Simulation summary

With SCAN+rVV10, we obtain for an Ir dopant on a Ta site (IrTa) in Ta2O5 in Cmmm (1-in-8 replacement) a total magnetic moment per cell of 2 μ_B. Calculations on Se substituting for B in Mg3BN3 in P63/mmc (1 in 8) with BLYP yield a total magnetic moment per cell of 1 μ_B and a largest local spin magnetic moment μ_spin of 0.228 μ_B. With DFT-LDA, we obtain for a neutral Mn interstitial in Na2CdMnCl6 in R3 (30-atom cell) a total magnetic moment per cell of 20 μ_B and a largest local spin magnetic moment μ_spin of 4.274 μ_B. With r2SCAN+rVV10, we obtain for a Ba dopant on a La site (BaLa) in monoclinic LaTaO4 in P21/c (1-in-4 replacement) a total magnetic moment per cell of 1 μ_B and a largest local spin magnetic moment μ_spin of 0.600 μ_B. With GGA-PBEsol, we obtain for a neutral P-site vacancy (VP) (site 5 of 7) in In4Al3P7 in R3m (42-site supercell) (remark: doubtful: the moment doesn't fit the electron count, so bands are partly filled on this k-mesh) a total magnetic moment per cell of 0.625 μ_B and a largest local spin magnetic moment μ_spin of 0.041 μ_B. With r²SCAN, we obtain for an Al dopant on a vanadium site (Al_V) in TaVO5 in Pnma (1-in-4 replacement) (remark: doubtful) a total magnetic moment per cell of 2 μ_B. Calculations on a neutral Co-site vacancy (VCo) in InCoF6 in R-3 (32-site supercell) with HISS yield a total magnetic moment per cell of 15 μ_B and a largest local spin magnetic moment μ_spin of 3.403 μ_B. Calculations on a Te dopant on a Ge site (TeGe) in half-Heusler TiPtGe in F-43m (dopant: Te, 12.5%) with r²SCAN yield a total magnetic moment per cell of 2 μ_B and a largest local spin magnetic moment μ_spin of 0.287 μ_B. With r²SCAN, we obtain for a neutral O vacancy (4-fold site) in Li2BaMnV2O8 in P-3 (42-atom cell) a total magnetic moment per cell of 15 μ_B and a largest local spin magnetic moment μ_spin of 4.267 μ_B. With SOGGA11, we obtain for Ag substituting for Mo (site 1 of 2) in β′-MoO3 in P21/c (1 in 8) a total magnetic moment per cell of 3 μ_B and a largest local spin magnetic moment μ_spin of 1.011 μ_B. Calculations on an Ag dopant on a Zn site (AgZn) in LiZn2GaO4 in I-42m (1-in-8 replacement) with HSE yield a total magnetic moment per cell of 1 μ_B and a largest local spin magnetic moment μ_spin of 0.284 μ_B. Calculations on an Ir dopant on a Ga site (IrGa) in GaS in R-3m (1-in-14 replacement) with r2SCAN+D3(BJ) yield a total magnetic moment per cell of 2 μ_B and a largest local spin magnetic moment μ_spin of 0.898 μ_B. Calculations on a neutral Cl-site vacancy (VCl) (site 1 of 2) in KYIn2Cl6 in R3 (30-site supercell) with GGA-PBEsol yield a total magnetic moment per cell of 1 μ_B and a largest local spin magnetic moment μ_spin of 0.141 μ_B. Calculations on an As dopant on a W site (AsW) in monoclinic ZnWO4 (1-in-4 replacement) with AM05 yield a total magnetic moment per cell of 1 μ_B and a largest local spin magnetic moment μ_spin of 0.270 μ_B. With TPSSh, we obtain for a neutral Hg-on-S antisite (site 1 of 5) in CdHg3ZnS5 in Cm (30-atom cell) (remark: doubtful) a total magnetic moment per cell of 0.000 μ_B. With r²SCAN, we obtain for a neutral Cs-site vacancy (VCs) in Cs2MoF6 in P-3m1 (27-site supercell) a total magnetic moment per cell of 5 μ_B and a largest local spin magnetic moment μ_spin of 1.030 μ_B. Calculations on a Zn dopant on a Cu site (ZnCu) in RbK3Cu2As2 in Pm (1-in-8 replacement) with optB86b-vdW (remark: doubtful) yield a total magnetic moment per cell of 0.087 μ_B and a largest local spin magnetic moment μ_spin of 0.006 μ_B. Calculations on a neutral As-site vacancy (VAs) (8-fold site) in RbZn4As3 in P4/mmm (32-site supercell) with r²SCAN (remark: doubtful) yield a total magnetic moment per cell of 0.480 μ_B and a largest local spin magnetic moment μ_spin of 0.016 μ_B. Calculations on a Pb dopant on an Al site (PbAl) (site 1 of 2) in Ga2Al3N5 in I-4m2 (1-in-15 replacement) with rVV10 yield a total magnetic moment per cell of 0.925 μ_B and a largest local spin magnetic moment μ_spin of 0.133 μ_B. Calculations on Ir substituting for Co in Rb2RhCo2S4 in Fmmm (1 in 8) with vdW-DF-cx yield a total magnetic moment per cell of 11.95 μ_B and a largest local spin magnetic moment μ_spin of 1.099 μ_B. Calculations on a Mn dopant on an Ir site (MnIr) in IrAlF6 in R-3 (1-in-4 replacement) with mBEEF yield a total magnetic moment per cell of 4 μ_B and a largest local spin magnetic moment μ_spin of 4.101 μ_B. With r2SCAN+rVV10, we obtain for a Co dopant on a Pd site (CoPd) in MnFe3PdNi in Pm (1-in-6 replacement) (remark: doubtful: a reported test of magnetic order or of stability may not show what is said of it) a total magnetic moment per cell of 82.82 μ_B and a largest local spin magnetic moment μ_spin of 3.650 μ_B. Calculations on a Si dopant on an As site (SiAs) in SrAsH in P21/m (1-in-16 replacement) with r2SCAN+D3(BJ)-ATM yield a total magnetic moment per cell of 1 μ_B and a largest local spin magnetic moment μ_spin of 0.067 μ_B. With GGA-PBEsol, we obtain for a neutral P antisite on the Ga site (PGa) (site 6 of 8) in Ga4PAs3 in P3m1 (48-site supercell) (remark: doubtful) a total magnetic moment per cell of 0.114 μ_B and a largest local spin magnetic moment μ_spin of 0.019 μ_B. Calculations on a Cu dopant on a Zn site (CuZn) (site 1 of 2) in Mg3CdZn2O6 in Pmm2 (1-in-8 replacement) with r2SCAN+rVV10 yield a total magnetic moment per cell of 1 μ_B and a largest local spin magnetic moment μ_spin of 0.676 μ_B. Calculations on a Cr dopant on a Ni site (CrNi) in wolframite-type NiMoO4 (1-in-4 replacement) with r²SCAN (remark: not the ground state) yield a total magnetic moment per cell of 8 μ_B. Calculations on a neutral Ti-site vacancy (VTi) in anatase TiO2 in I41/amd (30-site supercell) with r²SCAN yield a total magnetic moment per cell of 4 μ_B. Calculations on a Zn dopant on a Zr site (ZnZr) in Ruddlesden-Popper Ba2ZrO4 (1-in-5 replacement) with GGA-PBEsol yield a total magnetic moment per cell of 2 μ_B and a largest local spin magnetic moment μ_spin of 0.319 μ_B. Calculations on a neutral In vacancy (site 4 of 4) in In2GaP2As in Cm (36-atom cell) with r²SCAN (remark: doubtful: the moment doesn't fit the electron count, so bands are partly filled on this k-mesh) yield a total magnetic moment per cell of 0.667 μ_B and a largest local spin magnetic moment μ_spin of 0.421 μ_B. Calculations on a P dopant on a S site (PS) (next to 2 Ac, 3 Na and 1 Y) in Na2AcYS4 in P2/m (1-in-16 replacement) with r²SCAN yield a total magnetic moment per cell of 1 μ_B. With vdW-DF2, we obtain for a Sb dopant on a S site (SbS) (site 3 of 3) in W2Mo2S3Te5 in P3m1 (1-in-12 replacement) (remark: doubtful: the moment doesn't fit the electron count, so bands are partly filled on this k-mesh) a total magnetic moment per cell of 0.705 μ_B and a largest local spin magnetic moment μ_spin of 0.088 μ_B. Calculations on a H dopant on an O site (HO) (site 2 of 4) in YTiSi2O7 in C2 (dopant: H, 4.76%) with GGA-PBEsol yield a total magnetic moment per cell of 4 μ_B and a largest local spin magnetic moment μ_spin of 0.997 μ_B.